Calculated properties

V3Cr4 (R-3, #148) by r²SCAN+SOC => density of states N(E) averaged over approximately EF ± 0.4 eV 0.854 states/eV per atom
Ti2Cr2GaS8 (Imm2, #44), neutral v(Ti) center, 26 atoms per supercell by r²SCAN+rVV10 (remark: doubtful: the average over energy may be far from the value at the Fermi level itself, and can even change the other way) => density of states N(E) averaged over approximately EF ± 0.4 eV 0.124 states/eV per atom, spin polarization P close to the Fermi level 62.14 %